DFT results

Task: estimate the r2SCAN result for Ac2O6S (space group C2/c).
Answer: self-trapping energy of the hole polaron 0.73 eV and hole polaron level above the VBM 2.12 eV

Q: What does r2SCAN give for antiperovskite lithium oxybromide?
A: The self-trapping energy of the hole polaron is 0.59 eV and the hole polaron level above the VBM is 1.75 eV.

Task: estimate the r2SCAN+rVV10 result for SrBNCl2 (space group R3m).
Answer: self-trapping energy of the hole polaron 0.13 eV and hole polaron level above the VBM 1.28 eV

Task: estimate the r2SCAN+rVV10 result for LiCuMgCl4 (space group Imma).
Answer: self-trapping energy of the hole polaron 0.31 eV and hole polaron level above the VBM 0.78 eV

Task: estimate the r2SCAN result for vacancy-ordered double perovskite cesium hafnium chloride.
Answer: self-trapping energy of the hole polaron 0.99 eV and hole polaron level above the VBM 2.82 eV

Task: estimate the r2SCAN result for CaO (calcium oxide).
Answer: self-trapping energy of the hole polaron 0.18 eV and hole polaron level above the VBM 1.09 eV

Task: estimate the r2SCAN+rVV10 result for GaOCl (space group Pca21).
Answer: self-trapping energy of the hole polaron 0.70 eV and hole polaron level above the VBM 1.99 eV

Task: estimate the r2SCAN result for Rb2H2TeO5 (space group P-1).
Answer: self-trapping energy of the hole polaron 1.23 eV and hole polaron level above the VBM 2.98 eV

Task: estimate the r2SCAN result for InCsO2 (space group I-42d).
Answer: self-trapping energy of the hole polaron 0.43 eV and hole polaron level above the VBM 1.43 eV

Task: estimate the r2SCAN result for YBi(PO4)2 (space group I-4m2).
Answer: self-trapping energy of the hole polaron 0.34 eV and hole polaron level above the VBM 1.41 eV

Task: estimate the r2SCAN result for rhombohedral lanthanum aluminate (space group R-3c).
Answer: self-trapping energy of the hole polaron 0.35 eV and hole polaron level above the VBM 1.19 eV

Q: What does r2SCAN give for sinhalite (AlMgBO4)?
A: The self-trapping energy of the hole polaron is 0.94 eV and the hole polaron level above the VBM is 2.46 eV.

Q: What does r2SCAN+rVV10 give for SnTiF6 (space group P-1)?
A: The self-trapping energy of the hole polaron is 1.18 eV and the hole polaron level above the VBM is 2.59 eV.

Task: estimate the r2SCAN result for Ti2PbSrO6 (space group R3).
Answer: self-trapping energy of the hole polaron 0.36 eV and hole polaron level above the VBM 1.24 eV

Q: What does r2SCAN give for Cs3SbO4 (space group P21/m)?
A: The self-trapping energy of the hole polaron is 0.73 eV and the hole polaron level above the VBM is 1.83 eV.

Task: estimate the r2SCAN+rVV10 result for AlOCl (space group Pmmn).
Answer: self-trapping energy of the hole polaron 0.77 eV and hole polaron level above the VBM 2.43 eV

Q: What does r2SCAN give for Na5ICl4 (space group I4/m)?
A: The self-trapping energy of the hole polaron is 1.01 eV and the hole polaron level above the VBM is 2.66 eV.

Task: estimate the r2SCAN result for α-lithium aluminate (space group R-3m).
Answer: self-trapping energy of the hole polaron 0.73 eV and hole polaron level above the VBM 2.25 eV

Task: estimate the r2SCAN result for trirutile-type lithium hexafluorogermanate.
Answer: self-trapping energy of the hole polaron 1.67 eV and hole polaron level above the VBM 4.30 eV

Q: What does r2SCAN give for V2Ba2NaKO8 (space group P-3m1)?
A: The self-trapping energy of the hole polaron is 0.91 eV and the hole polaron level above the VBM is 2.43 eV.

Task: estimate the r2SCAN result for BiBaO2I (space group Cmcm).
Answer: self-trapping energy of the hole polaron 0.27 eV and hole polaron level above the VBM 0.79 eV

Task: estimate the r2SCAN result for ZrPbLi2F8 (space group I-4).
Answer: self-trapping energy of the hole polaron 1.62 eV and hole polaron level above the VBM 3.53 eV

Task: estimate the r2SCAN result for VBeRbO4 (space group F-43m).
Answer: self-trapping energy of the hole polaron 0.38 eV and hole polaron level above the VBM 0.99 eV

Q: What does r2SCAN+rVV10 give for LiBO2 (space group I-42d)?
A: The self-trapping energy of the hole polaron is 0.87 eV and the hole polaron level above the VBM is 2.52 eV.

Q: What does r2SCAN+rVV10 give for CsY2CuO4 (space group P-6m2)?
A: The self-trapping energy of the hole polaron is 0.23 eV and the hole polaron level above the VBM is 0.91 eV.

Task: estimate the r2SCAN result for Li2WO4 (space group I-42d).
Answer: self-trapping energy of the hole polaron 0.57 eV and hole polaron level above the VBM 2.19 eV